| crystal | symmetry | case | method | remark | net magnetization [μB/atom] | experiment |
|---|---|---|---|---|---|---|
| Mn2Co3Ni3 | P-4m2 | - | DFT-PBEsol | - | 1.18 | - |
| hexagonal Ru3Co | P-6m2, no. 187 | - | DFT-PBEsol | doubtful | 0.00 | - |
| Sr4Fe4O11 | Cmmm | - | DFT-HSE06 | - | 0.95 | - |
| cubic Cd2MnSiO6 | Fm-3m, no. 225 | - | DFT-r2SCAN | not the ground state | 0.30 | - |
| hexagonal ErZn5 | P6/mmm, no. 191 | - | DFT-PBEsol | - | 0.40 | - |
| tetragonal La2FeTiO6 | P4/mmm, no. 123 | - | DFT-r2SCAN | doubtful | 0.40 | - |
| monoclinic manganese chloride | C2/m, no. 12 | (001) in-plane biaxial strain of -2% | rev-vdW-DF2 | - | 0.00 | - |
| orthorhombic FeCoB | Fmmm, no. 69 | - | SCAN | - | 1.20 | - |
| tetragonal Sr2LaCr2O7 | I4mm, no. 107 | - | PBE+U | - | 0.42 | - |
| rhombohedral MnZnO3 | R32, no. 155 | (0001) in-plane biaxial strain of -3% | DFT-r2SCAN | - | 0.00 | - |
| ScVAs2 | R-3m | +1.6% biaxial strain in the (0001) plane, other dimensions held | DFT-PBEsol | - | 0.42 | - |
| cubic Cr8Ni12B6Sn3 | Fm-3m, no. 225 | - | DFT-PBE | - | 0.00 | - |
| tetragonal barium iron niobate | I4/mmm, no. 139 | - | RPBE | - | 0.50 | - |
| BiFeO3 | P4mm | +0.8% biaxial strain in the (001) plane | vdW-DF | - | 0.00 | BiFeO3 (perovskite): saturation moment per atom = 0.01 μB (in a saturating field, 5 K, weak ferromagnetism of canted antiferromagnet, epitaxial film, SQUID magnetometry) |
| trigonal CdMnSSe | P3m1, no. 156 | spins antiparallel between neighbouring (0001) planes | DFT-PBE | - | 0.00 | - |
| MnO | R-3m | +2% uniaxial strain along [11-20], other dimensions held | DFT-PBEsol | - | 0.00 | - |